Simulation summary

At the r2SCAN+rVV10 level, the reaction HfCp(NMe2)3 → C11H22HfN3* + H* (by C-H scission; HfCp(NMe2)3 = (cyclopentadienyl)tris(dimethylamido)hafnium) at a full inhibitor layer of 3-hexyne (bound by hexyne → C6H9* + ½ H2; 3.2 per nm²), less one molecule per cell, on bare Ru(0001) slab (1.57 nm² supercell) (remark: not checked against measurements) shows an apparent barrier (transition state vs. separated reactants) of 0.26 eV, an energy barrier with respect to the adsorbed state of 1.03 eV, a change in transition-state energy on inhibition, inhibited minus uninhibited, most favourable site on each surface of 3.31 eV and a reaction energy from the separated reactants to the adsorbed products of -0.28 eV.
At the HSE06-D3(BJ)//r2SCAN+rVV10 level, the reaction [C5HF6O2]* + RuO4 → [C5HF6O2]O2RuO2* at a full inhibitor layer of hexafluoroacetylacetone (enol) (bound by Hhfac + NH2* → C5HO2F6* + NH3; 1.7 per nm²) on amorphous Si3N4 with 4.3×10¹⁴ cm⁻² NH2 and 4.3×10¹⁴ cm⁻² NH (1.16 nm² supercell) (remark: not checked against measurements; its edge-sharing tetrahedra may be unusually reactive; one patch of a glass that a learned potential made; the slab has a lower form) shows an apparent barrier (transition state vs. separated reactants) of 0.08 eV and an energy barrier with respect to the adsorbed state of 0.44 eV.